DFT results

Calculations on a polar o-phase (Pca21) HfO2 (001) film with 6 layers of metal ions and vacuum on both sides (polar axis c, 1×2 cell, with 1 × (O²⁻ added on the positive face and O²⁻ taken off on the negative face) per 52 Å² cell) with one-shot HSE06 on r²SCAN+rVV10 orbitals and geometries (remark: not checked against measurements; rough, as the bare film leaves this phase) yield an energy change from the bare film (per pair of charges put on the faces, negative if favorable) of 3.222 eV.

With LDA on r²SCAN+rVV10 geometries, we obtain for a polar o-phase (Pca21) ZrO2 (011) film with 4 layers of metal ions and vacuum on both sides (polar axis c, with 3 H2O taken up on each face and 1 × (H⁺ taken off on the positive face and H⁺ added on the negative face) per 38 Å² cell) (remark: not checked against measurements; rough, as the bare film leaves this phase) an energy change from the bare film (per cell, taking up H2O, negative if favorable) of -8.530 eV.

With r²SCAN on r²SCAN+rVV10 geometries, we obtain for a polar o-phase (Pca21) Hf0.5Zr0.5O2 (001) film with 6 layers of metal ions and vacuum on both sides (polar axis c, Hf and Zr in alternate planes, at -1.5% biaxial strain, with 1 × (OH⁻ added on the positive face and H⁺ added on the negative face) per 26 Å² cell) (remark: not checked against measurements; rough, as the bare film leaves this phase) an energy change from the bare film (per pair of charges put on the faces, taking up H2O, negative if favorable) of -0.405 eV.